Calculated properties

crystal & symmetry & system & method & remark & result \\
\hline
monoclinic O$_{2}$Zr & #14 & Nb$_\text{Zr}$-Si$_\text{Zr}$, in its lowest form at each charge & HSE06 & the supercell may bias an open shell's anisotropy; not checked against measurements & change in formation energy at a hydrostatic volume change of -1.5% (charge -1, Fermi level at the valence band top) 28 meV; change in formation energy at a hydrostatic volume change of +1.5% (charge -1, Fermi level at the valence band top) -13 meV; change in formation energy at -2% biaxial strain in the (001) plane (charge -1, Fermi level at the valence band top) -162 meV; change in formation energy at +2% biaxial strain in the (001) plane (charge -1, Fermi level at the valence band top) 5 meV; change in formation energy at -1% strain under uniaxial stress along [100] (charge -1, Fermi level at the valence band top) 65 meV; change in formation energy at +1% strain under uniaxial stress along [100] (charge -1, Fermi level at the valence band top) -69 meV \\
MgO & - & N$_\text{O}$-Sc$_\text{Mg}$, in its lowest form at each charge & HSE06 & the pair may not be bound; the supercell may bias an open shell's anisotropy; not checked against measurements & change in formation energy at a hydrostatic volume change of -1.5% (charge +2, Fermi level at the valence band top) 166 meV; change in formation energy at a hydrostatic volume change of +1.5% (charge +2, Fermi level at the valence band top) -161 meV; change in formation energy at -2% biaxial strain in the (001) plane in the most favourable orientation (charge +2, Fermi level at the valence band top) 420 meV; change in formation energy at +2% biaxial strain in the (001) plane in the most favourable orientation (charge +2, Fermi level at the valence band top) -236 meV; change in formation energy at -1% strain under uniaxial stress along [110] in the most favourable orientation (charge +2, Fermi level at the valence band top) 122 meV; change in formation energy at +1% strain under uniaxial stress along [110] in the most favourable orientation (charge +2, Fermi level at the valence band top) 17 meV \\
beta-N$_{4}$Si$_{3}$ & #176 & Mg$_\text{Si}$-Ti$_\text{Si}$, in its lowest form at each charge & HSE06 & not checked against measurements & change in formation energy at a hydrostatic volume change of -1.5% (charge 0) 316 meV; change in formation energy at a hydrostatic volume change of +1.5% (charge 0) -323 meV; change in formation energy at -2% biaxial strain in the (001) plane (charge 0) 885 meV; change in formation energy at +2% biaxial strain in the (001) plane (charge 0) -1070 meV; change in formation energy at -1% strain under uniaxial stress along [100] in the most favourable orientation (charge 0) 77 meV; change in formation energy at +1% strain under uniaxial stress along [100] in the most favourable orientation (charge 0) -248 meV \\
GaN & - & F$_\text{N}$-S$_\text{N}$, in its lowest form at each charge & HSE06 & the pair may not be bound; not checked against measurements & change in formation energy at a hydrostatic volume change of -1.5% (charge +3, Fermi level at the valence band top) 385 meV; change in formation energy at a hydrostatic volume change of +1.5% (charge +3, Fermi level at the valence band top) -378 meV; change in formation energy at -2% biaxial strain in the (001) plane (charge +3, Fermi level at the valence band top) 1010 meV; change in formation energy at +2% biaxial strain in the (001) plane (charge +3, Fermi level at the valence band top) -594 meV; change in formation energy at -1% strain under uniaxial stress along [100] in the most favourable orientation (charge +3, Fermi level at the valence band top) 278 meV; change in formation energy at +1% strain under uniaxial stress along [100] in the most favourable orientation (charge +3, Fermi level at the valence band top) -68 meV \\
AlN & - & Y$_\text{Al}$-Zr$_\text{Al}$, in its lowest form at each charge & HSE06 & not checked against measurements & change in formation energy at a hydrostatic volume change of -1.5% (charge +1, Fermi level at the valence band top) 415 meV; change in formation energy at a hydrostatic volume change of +1.5% (charge +1, Fermi level at the valence band top) -403 meV; change in formation energy at -2% biaxial strain in the (001) plane (charge +1, Fermi level at the valence band top) 850 meV; change in formation energy at +2% biaxial strain in the (001) plane (charge +1, Fermi level at the valence band top) -863 meV; change in formation energy at -1% strain under uniaxial stress along [100] in the most favourable orientation (charge +1, Fermi level at the valence band top) 143 meV; change in formation energy at +1% strain under uniaxial stress along [100] in the most favourable orientation (charge +1, Fermi level at the valence band top) -158 meV \\
sapphire (Al$_{2}$O$_{3}$) & - & F$_\text{O}$-Zr$_\text{Al}$, in its lowest form at each charge & HSE06 & the supercell may bias an open shell's anisotropy; not checked against measurements & change in formation energy at a hydrostatic volume change of -1.5% (charge +1, Fermi level at the valence band top) 326 meV; change in formation energy at a hydrostatic volume change of +1.5% (charge +1, Fermi level at the valence band top) -319 meV; change in formation energy at -2% biaxial strain in the (001) plane (charge +1, Fermi level at the valence band top) 708 meV; change in formation energy at +2% biaxial strain in the (001) plane (charge +1, Fermi level at the valence band top) -535 meV; change in formation energy at -1% strain under uniaxial stress along [100] in the most favourable orientation (charge +1, Fermi level at the valence band top) 98 meV; change in formation energy at +1% strain under uniaxial stress along [100] in the most favourable orientation (charge +1, Fermi level at the valence band top) -121 meV \\
orthorhombic N$_{2}$OSi$_{2}$ & #36 & C$_\text{N}$-v$_\text{O}$, in its lowest form at each charge & HSE06 & the supercell may bias an open shell's anisotropy; not checked against measurements & change in formation energy at a hydrostatic volume change of -1.5% (charge 0) -52 meV; change in formation energy at a hydrostatic volume change of +1.5% (charge 0) 49 meV; change in formation energy at -2% biaxial strain in the (001) plane (charge 0) -352 meV; change in formation energy at +2% biaxial strain in the (001) plane (charge 0) 281 meV; change in formation energy at -1% strain under uniaxial stress along [100] (charge 0) -154 meV; change in formation energy at +1% strain under uniaxial stress along [100] (charge 0) 141 meV \\
OZn & - & Ag$_\text{Zn}$-Na$_\text{Zn}$, in its lowest form at each charge & HSE06 & not checked against measurements & change in formation energy at a hydrostatic volume change of -1.5% (charge 0) 165 meV; change in formation energy at a hydrostatic volume change of +1.5% (charge 0) -165 meV; change in formation energy at -2% biaxial strain in the (001) plane (charge 0) 202 meV; change in formation energy at +2% biaxial strain in the (001) plane (charge 0) -334 meV; change in formation energy at -1% strain under uniaxial stress along [100] in the most favourable orientation (charge 0) 19 meV; change in formation energy at +1% strain under uniaxial stress along [100] in the most favourable orientation (charge 0) -69 meV \\
m-HfO$_{2}$ & - & C$_\text{O}$-Ta$_\text{Hf}$, in its lowest form at each charge & HSE06 & not checked against measurements & change in formation energy at a hydrostatic volume change of -1.5% (charge -1, Fermi level at the valence band top) 53 meV; change in formation energy at a hydrostatic volume change of +1.5% (charge -1, Fermi level at the valence band top) -26 meV; change in formation energy at -2% biaxial strain in the (001) plane (charge -1, Fermi level at the valence band top) 79 meV; change in formation energy at +2% biaxial strain in the (001) plane (charge -1, Fermi level at the valence band top) -29 meV; change in formation energy at -1% strain under uniaxial stress along [100] (charge -1, Fermi level at the valence band top) 49 meV; change in formation energy at +1% strain under uniaxial stress along [100] (charge -1, Fermi level at the valence band top) -43 meV \\
low quartz (O$_{2}$Si) & - & Al$_\text{Si}$-B$_\text{Si}$, in its lowest form at each charge & HSE06 & the supercell may bias an open shell's anisotropy; not checked against measurements & change in formation energy at a hydrostatic volume change of -1.5% (charge -1, Fermi level at the valence band top) -5 meV; change in formation energy at a hydrostatic volume change of +1.5% (charge -1, Fermi level at the valence band top) 0 meV; change in formation energy at -2% biaxial strain in the (001) plane (charge -1, Fermi level at the valence band top) -2 meV; change in formation energy at +2% biaxial strain in the (001) plane (charge -1, Fermi level at the valence band top) -31 meV; change in formation energy at -1% strain under uniaxial stress along [100] in the most favourable orientation (charge -1, Fermi level at the valence band top) -30 meV; change in formation energy at +1% strain under uniaxial stress along [100] in the most favourable orientation (charge -1, Fermi level at the valence band top) -48 meV \\
4H-CSi & - & Mg$_\text{Si}$-H$_\text{i}$, in its lowest form at each charge & HSE06 & not checked against measurements & change in formation energy at a hydrostatic volume change of -1.5% (charge +1, Fermi level at the valence band top) 199 meV; change in formation energy at a hydrostatic volume change of +1.5% (charge +1, Fermi level at the valence band top) -197 meV; change in formation energy at -2% biaxial strain in the (001) plane (charge +1, Fermi level at the valence band top) 581 meV; change in formation energy at +2% biaxial strain in the (001) plane (charge +1, Fermi level at the valence band top) -445 meV; change in formation energy at -1% strain under uniaxial stress along [100] in the most favourable orientation (charge +1, Fermi level at the valence band top) 158 meV; change in formation energy at +1% strain under uniaxial stress along [100] in the most favourable orientation (charge +1, Fermi level at the valence band top) -74 meV \\
cubic O$_{3}$Sc$_{2}$ & - & Zr$_\text{Sc}$-v$_\text{Sc}$, in its lowest form at each charge & HSE06 & not checked against measurements & change in formation energy at a hydrostatic volume change of -1.5% (charge -2, Fermi level at the valence band top) 153 meV; change in formation energy at a hydrostatic volume change of +1.5% (charge -2, Fermi level at the valence band top) -162 meV; change in formation energy at -2% biaxial strain in the (001) plane in the most favourable orientation (charge -2, Fermi level at the valence band top) 30 meV; change in formation energy at +2% biaxial strain in the (001) plane in the most favourable orientation (charge -2, Fermi level at the valence band top) -478 meV; change in formation energy at -1% strain under uniaxial stress along [110] in the most favourable orientation (charge -2, Fermi level at the valence band top) -30 meV; change in formation energy at +1% strain under uniaxial stress along [110] in the most favourable orientation (charge -2, Fermi level at the valence band top) -120 meV \\
cubic O$_{3}$Y$_{2}$ & #206 & Al$_\text{Y}$-Hf$_\text{Y}$, in its lowest form at each charge & HSE06 & the supercell may bias an open shell's anisotropy; unreliable, as a carrier is only weakly bound; not checked against measurements & change in formation energy at a hydrostatic volume change of -1.5% (charge 0) -194 meV; change in formation energy at a hydrostatic volume change of +1.5% (charge 0) 178 meV; change in formation energy at -2% biaxial strain in the (001) plane in the most favourable orientation (charge 0) -296 meV; change in formation energy at +2% biaxial strain in the (001) plane in the most favourable orientation (charge 0) 222 meV; change in formation energy at -1% strain under uniaxial stress along [110] in the most favourable orientation (charge 0) -113 meV; change in formation energy at +1% strain under uniaxial stress along [110] in the most favourable orientation (charge 0) -22 meV \\
rhombohedral AlLaO$_{3}$ & #167 & Sr$_\text{La}$-Sr$_\text{La}$, in its lowest form at each charge & HSE06 & rough, as the host's stress is far from linear; depends on the cell's size; not checked against measurements & change in formation energy at a hydrostatic volume change of -1.5% (charge 0) 104 meV; change in formation energy at a hydrostatic volume change of +1.5% (charge 0) -111 meV; change in formation energy at -1% strain under uniaxial stress along [100] in the most favourable orientation (charge 0) 20 meV; change in formation energy at +1% strain under uniaxial stress along [100] in the most favourable orientation (charge 0) -40 meV \\
AlAs & - & Te$_\text{As}$-H$_\text{i}$, in its lowest form at each charge & HSE06 & not checked against measurements & change in formation energy at a hydrostatic volume change of -1.5% (charge 0) 84 meV; change in formation energy at a hydrostatic volume change of +1.5% (charge 0) -84 meV; change in formation energy at -2% biaxial strain in the (001) plane in the most favourable orientation (charge 0) 122 meV; change in formation energy at +2% biaxial strain in the (001) plane in the most favourable orientation (charge 0) -113 meV; change in formation energy at -1% strain under uniaxial stress along [110] in the most favourable orientation (charge 0) 28 meV; change in formation energy at +1% strain under uniaxial stress along [110] in the most favourable orientation (charge 0) -31 meV \\
BN & F-43m & C on B's site next to C on B's site, in its lowest form at each charge & HSE06 & the pair may not be bound; not checked against measurements & change in formation energy at a hydrostatic volume change of -1.5% (charge +2, Fermi level at the valence band top) -76 meV; change in formation energy at a hydrostatic volume change of +1.5% (charge +2, Fermi level at the valence band top) 73 meV; change in formation energy at -2% biaxial strain in the (001) plane in the most favourable orientation (charge +2, Fermi level at the valence band top) 42 meV; change in formation energy at +2% biaxial strain in the (001) plane in the most favourable orientation (charge +2, Fermi level at the valence band top) 510 meV; change in formation energy at -1% strain under uniaxial stress along [110] in the most favourable orientation (charge +2, Fermi level at the valence band top) 58 meV; change in formation energy at +1% strain under uniaxial stress along [110] in the most favourable orientation (charge +2, Fermi level at the valence band top) 130 meV \\
InP & - & Mg$_\text{In}$-Si$_\text{In}$, in its lowest form at each charge & HSE06 & - & change in formation energy at a hydrostatic volume change of -1.5% (charge 0) -132 meV; change in formation energy at a hydrostatic volume change of +1.5% (charge 0) 125 meV; change in formation energy at -2% biaxial strain in the (001) plane in the most favourable orientation (charge 0) -178 meV; change in formation energy at +2% biaxial strain in the (001) plane in the most favourable orientation (charge 0) 133 meV; change in formation energy at -1% strain under uniaxial stress along [110] in the most favourable orientation (charge 0) -43 meV; change in formation energy at +1% strain under uniaxial stress along [110] in the most favourable orientation (charge 0) 30 meV \\
α-quartz GeO$_{2}$ & #152 & Al$_\text{Ge}$-v$_\text{O}$, in its lowest form at each charge & HSE06 & the pair may not be bound; not checked against measurements & change in formation energy at a hydrostatic volume change of -1.5% (charge -1, Fermi level at the valence band top) -5 meV; change in formation energy at a hydrostatic volume change of +1.5% (charge -1, Fermi level at the valence band top) 2 meV; change in formation energy at -2% biaxial strain in the (001) plane (charge -1, Fermi level at the valence band top) 3 meV; change in formation energy at +2% biaxial strain in the (001) plane (charge -1, Fermi level at the valence band top) -39 meV; change in formation energy at -1% strain under uniaxial stress along [100] in the most favourable orientation (charge -1, Fermi level at the valence band top) -5 meV; change in formation energy at +1% strain under uniaxial stress along [100] in the most favourable orientation (charge -1, Fermi level at the valence band top) -19 meV \\
zinc-blende GaAs & F-43m & Be on Ga's site next to Se on As's site, in its lowest form at each charge & HSE06 & - & change in formation energy at a hydrostatic volume change of -1.5% (charge 0) -75 meV; change in formation energy at a hydrostatic volume change of +1.5% (charge 0) 71 meV; change in formation energy at -2% biaxial strain in the (001) plane in the most favourable orientation (charge 0) -121 meV; change in formation energy at +2% biaxial strain in the (001) plane in the most favourable orientation (charge 0) 103 meV; change in formation energy at -1% strain under uniaxial stress along [110] in the most favourable orientation (charge 0) -29 meV; change in formation energy at +1% strain under uniaxial stress along [110] in the most favourable orientation (charge 0) 26 meV \\
cubic diamond (C) & - & Be$_\text{C}$-v$_\text{C}$, in its lowest form at each charge & HSE06 & - & change in formation energy at a hydrostatic volume change of -1.5% (charge -2, Fermi level at the valence band top) 71 meV; change in formation energy at a hydrostatic volume change of +1.5% (charge -2, Fermi level at the valence band top) -87 meV; change in formation energy at -2% biaxial strain in the (001) plane in the most favourable orientation (charge -2, Fermi level at the valence band top) -198 meV; change in formation energy at +2% biaxial strain in the (001) plane in the most favourable orientation (charge -2, Fermi level at the valence band top) -779 meV; change in formation energy at -1% strain under uniaxial stress along [110] in the most favourable orientation (charge -2, Fermi level at the valence band top) -164 meV; change in formation energy at +1% strain under uniaxial stress along [110] in the most favourable orientation (charge -2, Fermi level at the valence band top) -270 meV \\
diamond cubic Si & Fd-3m & N on Si's site next to Sb on Si's site, in its lowest form at each charge & HSE06 & - & change in formation energy at a hydrostatic volume change of -1.5% (charge 0) -111 meV; change in formation energy at a hydrostatic volume change of +1.5% (charge 0) 104 meV; change in formation energy at -2% biaxial strain in the (001) plane in the most favourable orientation (charge 0) -227 meV; change in formation energy at +2% biaxial strain in the (001) plane in the most favourable orientation (charge 0) 143 meV; change in formation energy at -1% strain under uniaxial stress along [110] in the most favourable orientation (charge 0) -121 meV; change in formation energy at +1% strain under uniaxial stress along [110] in the most favourable orientation (charge 0) -41 meV \\
cubic Ta & #229 & P$_\text{Ta}$ center & PBEsol & this method missed its lab check & change in formation energy at a hydrostatic volume change of -1.5% -112 meV; change in formation energy at a hydrostatic volume change of +1.5% 105 meV; change in formation energy at -2% biaxial strain in the (110) plane -209 meV; change in formation energy at +2% biaxial strain in the (110) plane 70 meV; change in formation energy at -1% strain under uniaxial stress along [100] -29 meV; change in formation energy at +1% strain under uniaxial stress along [100] 10 meV \\
HfZrO4 & Pc & Sc on Hf's site next to Y on Hf's site, an ordered alloy, in its lowest form at each charge & HSE06 & not checked against measurements & change in formation energy at a hydrostatic volume change of -1.5% (charge 0) 246 meV; change in formation energy at a hydrostatic volume change of +1.5% (charge 0) -246 meV; change in formation energy at -2% biaxial strain in the (001) plane (charge 0) 311 meV; change in formation energy at +2% biaxial strain in the (001) plane (charge 0) -335 meV; change in formation energy at -1% strain under uniaxial stress along [100] (charge 0) 4 meV; change in formation energy at +1% strain under uniaxial stress along [100] (charge 0) -10 meV \\
face-centered cubic Co & - & Zr$_\text{Co}$ center & RPBE & this method missed its lab check & change in formation energy at a hydrostatic volume change of -1.5% 180 meV; change in formation energy at a hydrostatic volume change of +1.5% -174 meV; change in formation energy at -2% biaxial strain in the (111) plane 354 meV; change in formation energy at +2% biaxial strain in the (111) plane -331 meV; change in formation energy at -1% strain under uniaxial stress along [100] 32 meV; change in formation energy at +1% strain under uniaxial stress along [100] -32 meV \\